Simulation summary

According to DFT-HSE06, GaVO4 in Cmcm has a theoretical energy gap of 4.76 eV.

At the DFT-HSE06 level, Ge9Si in No. 119 (+0.8% [110] uniaxial strain) shows a theoretical energy gap of 0.84 eV.

At the DFT-PBEsol level, LaTi2Co2 in Fmmm shows a theoretical energy gap of 0.00 eV.

According to N12, Heusler Co2GaMn has a net magnetization of 1.01 μ_B/atom. Experiment gives it a saturation moment per atom of 1.01 μB (cubic Heusler).

At the HSE06+D3(BJ) level, PtSTe3Ti in No. 6 shows a lowest ω_opt(Γ) (< 0 if imaginary) of 84.66 cm-1.

At the DFT-r2SCAN level, InMgZr2 in No. 139 shows a formation energy from the elements of -0.24 eV/atom.

According to PET-MAD-S 1.6 (machine-learned potential), Pt4NbW3 in I4/mmm has a lowest ω_opt(Γ) (< 0 if imaginary) of 16.47 cm-1.

According to rev-vdW-DF2, In2Mg in No. 189 (remark: doubtful) has a density of states within about 0.2 eV of the Fermi energy of 0.461 states/eV per atom.

According to DFT-PBEsol, Al3AsGaSb3 in No. 156 (-1.2% [0001] uniaxial strain) has a lowest ω_opt(Γ) (< 0 if imaginary) of 37.91 cm-1.

According to evGW0@r2SCAN, K2SbTe4Y in No. 10 has a theoretical energy gap of 1.97 eV.

According to DFT-r2SCAN, NiPtSi4 in No. 123 has a density of states within about 0.4 eV of the Fermi energy of 0.257 states/eV per atom and an excess enthalpy over a mechanical mixture of Fm-3m NiSi2 and Fm-3m PtSi2 of 29.45 meV/atom.

At the DFT-PBEsol level, TiIrRhGa in F-43m (remark: doubtful: the cell is unstable against strain in DFT) shows a second-order elastic constant C11 of 144.4 GPa, a second-order elastic constant C12 of 277.8 GPa and a second-order elastic constant C44 of 103.5 GPa.